Calculated properties

When near-interfacial V_O in an amorphous Al2O3/InGaZn4O7 bilayer, both layers amorphous (layer: amorphous Al2O3, distance from interface 1: 5.2 Å, bonded atoms: 3 Al) is calculated with HSE06 hybrid DFT (remark: one site in one model; one charge is only metastable; a nearby site is lower; a lower state of another sort isn't counted; includes a wider rearrangement of the stack; not converged with the cell's size; a lower structure may be missing; this method missed its lab check), the transition level above valence band of amorphous InGaZn4O7 (+2/0) is 3.90 eV, the transition level below conduction band of amorphous InGaZn4O7 (+2/0) is -1.43 eV, the transition level above valence band of amorphous Al2O3 (+2/0) is 4.05 eV and the transition level below conduction band of amorphous Al2O3 (+2/0) is 1.39 eV.
When an O vacancy with added 2 H near the interface of amorphous HfO2 on amorphous InGaZn4O7 (1.8 Å into the amorphous InGaZn4O7 from interface 1) is calculated with HSE06 hybrid DFT (remark: one site in one model; one charge is only metastable; the glass itself may hold the carrier; its depth differs with its charge; this method missed its lab check), the transition level above valence band of amorphous InGaZn4O7 (+2/0) is 3.14 eV.